Computed values

Within HSE06, substitutional S next to an interstitial F atom in Si (silicon) is found to have a transition level above valence band (+1/0) of 1.08 eV and a transition level below conduction band (+1/0) of 0.07 eV.

Within r2SCAN with HSE06 band edges, an O vacancy in Dy2OS2 in Pnma, #62 (remark: further charges may be stable; 4f levels left out) is found to have a transition level above valence band (+2/+1) of 2.00 eV, a transition level below conduction band (+2/+1) of 1.13 eV, a transition level above valence band (+1/0) of 2.73 eV and a transition level below conduction band (+1/0) of 0.40 eV.

N on the Se site in Cd4SeTe3 in P-43m, #215 was studied in r2SCAN+rVV10 with HSE06 band edges, where its transition level above valence band (0/-1) equals 0.08 eV and its transition level below conduction band (0/-1) equals 1.36 eV.

Within HSE06, a N antisite on the O site in TaON (tantalum oxynitride) in C2/m, #12 (4i site at (0.36, 0, 0.79)) is found to have a transition level above valence band (+3/+2) of 0.49 eV and a transition level below conduction band (+3/+2) of 2.88 eV.

Mg on In's site in In3AlAs4 in P-43m was studied in HSE06, where its transition level above valence band (0/-1) equals 0.04 eV and its transition level below conduction band (0/-1) equals 0.99 eV.

Within HSE06, As on the Se site in Hg2P2Se6 in C2/c, #15 (8f site at (0.13, 0.2, 0.61)) (remark: further charges may be stable) is found to have a transition level above valence band (+3/+1) of 0.37 eV, a transition level below conduction band (+3/+1) of 1.53 eV, a transition level above valence band (+1/-1) of 0.67 eV and a transition level below conduction band (+1/-1) of 1.23 eV.

Al on the Ge site in CaGeO3 (calcium metagermanate) in P-1, #2 (2i site at (0.48, 0.44, 0.81)) was studied in r2SCAN with HSE06 band edges (remark: further charges may be stable), where its transition level above valence band (+2/0) equals 1.00 eV, its transition level below conduction band (+2/0) equals 4.22 eV, its transition level above valence band (0/-1) equals 1.32 eV and its transition level below conduction band (0/-1) equals 3.90 eV.

Within DD-RSH-CAM, In on the Cd site in CdMgTe2 in P-4m2, #115 is found to have a transition level above valence band (+1/0) of 2.40 eV, a transition level below conduction band (+1/0) of 0.51 eV, a transition level above valence band (0/-1) of 2.44 eV and a transition level below conduction band (0/-1) of 0.47 eV.

Within HSE06, Cr on the Al site in Al4Ba3O9 in P-1, #2 (2i site at (0.26, 0.72, 0.43)) is found to have a transition level above valence band (+2/+1) of 0.78 eV, a transition level below conduction band (+2/+1) of 4.64 eV, a transition level above valence band (+1/0) of 3.26 eV, a transition level below conduction band (+1/0) of 2.16 eV, a transition level above valence band (0/-1) of 4.47 eV and a transition level below conduction band (0/-1) of 0.94 eV.

Within HSE06, a Se vacancy in SeTeZn2 in Cm, #8 (crystallographic site 2a located at 0.93, 0, 0.29) is found to have a transition level above valence band (+2/0) of 0.94 eV, a transition level below conduction band (+2/0) of 1.16 eV, a transition level above valence band (0/-2) of 1.65 eV and a transition level below conduction band (0/-2) of 0.45 eV.

Ni on the Zn site in CdSe2Zn in I-42d, #122 was studied in HSE06, where its transition level above valence band (0/-1) equals 1.87 eV and its transition level below conduction band (0/-1) equals 0.03 eV.

An interstitial H atom in InSiTe3 in P-31m, #162 was studied in r2SCAN+rVV10 with HSE06 band edges, where its transition level above valence band (+1/-1) equals 0.81 eV and its transition level below conduction band (+1/-1) equals 0.15 eV.

N on O's site in SrZnO2 in Pnma (site 4c at 0.26 0.25 0.46) was studied in HSE06, where its transition level above valence band (+1/0) equals 0.68 eV, its transition level below conduction band (+1/0) equals 3.17 eV, its transition level above valence band (0/-1) equals 2.09 eV and its transition level below conduction band (0/-1) equals 1.75 eV.

N on the S site in SSeZn2 in R3m, #160 was studied in r2SCAN with HSE06 band edges, where its transition level above valence band (0/-1) equals 0.10 eV and its transition level below conduction band (0/-1) equals 2.51 eV.

Within r2SCAN+rVV10 with HSE06 band edges, a Te antisite on the Hg site in Hg3MgTe4 in P-43m, #215 is found to have a transition level above valence band (+2/+1) of 0.22 eV, a transition level below conduction band (+2/+1) of 0.55 eV, a transition level above valence band (+1/0) of 0.30 eV and a transition level below conduction band (+1/0) of 0.46 eV.

A native Bi interstitial in orthorhombic bismuth sulfide was studied in r2SCAN+rVV10 with HSE06 band edges, where its transition level above valence band (+3/+1) equals 1.34 eV and its transition level below conduction band (+3/+1) equals 0.64 eV.

Ga on the Sn site next to Zn on the Sn site in cassiterite (tin dioxide) was studied in r2SCAN (remark: the host may rearrange around Ga_Sn–Zn_Sn(0); the host may rearrange around Ga_Sn–Zn_Sn(-1)), where its transition level above valence band (0/-1) equals 0.43 eV.

N on the O site in BNa2O3Rb in Pmmn, #59 (Wyckoff position 4f (0.54, 0.25, 0.66)) was studied in r2SCAN with HSE06 band edges (remark: further charges may be stable), where its transition level above valence band (0/-1) equals 3.15 eV and its transition level below conduction band (0/-1) equals 1.70 eV.

Within r2SCAN with HSE06 band edges, a native P interstitial in AlIn3P4 in P-43m, #215 is found to have a transition level above valence band (+3/+1) of 0.08 eV, a transition level below conduction band (+3/+1) of 1.92 eV, a transition level above valence band (+1/0) of 1.09 eV, a transition level below conduction band (+1/0) of 0.91 eV, a transition level above valence band (0/-1) of 1.48 eV and a transition level below conduction band (0/-1) of 0.52 eV.

B on the Si site next to La on the Hf site in hafnon (hafnium silicate) was studied in PBE0, where its transition level above valence band (0/-1) equals 2.00 eV and its transition level above valence band (-1/-2) equals 2.23 eV.

Within r2SCAN with HSE06 band edges, a La vacancy in AgLaOTe in P4/nmm, #129 is found to have a transition level above valence band (0/-1) of 0.03 eV, a transition level below conduction band (0/-1) of 2.37 eV, a transition level above valence band (-1/-2) of 0.10 eV, a transition level below conduction band (-1/-2) of 2.30 eV, a transition level above valence band (-2/-3) of 0.23 eV and a transition level below conduction band (-2/-3) of 2.17 eV.

An interstitial H atom in BaCu2O2 in I41/amd, #141 was studied in DD-RSH-CAM, where its transition level above valence band (+1/0) equals 2.03 eV, its transition level below conduction band (+1/0) equals 1.49 eV, its transition level above valence band (0/-1) equals 2.73 eV and its transition level below conduction band (0/-1) equals 0.78 eV.

Within HSE06, O on the N site in Li3AlN2 (lithium aluminum nitride) in Ia-3, #206 (crystallographic site 8a located at 0, 0, 0) (remark: further charges may be stable) is found to have a transition level above valence band (+1/0) of 4.08 eV and a transition level below conduction band (+1/0) of 0.07 eV.

An interstitial H atom in CuGeS7Y3 in P63, #173 was studied in r2SCAN with HSE06 band edges, where its transition level above valence band (+1/-1) equals 1.52 eV and its transition level below conduction band (+1/-1) equals 1.34 eV.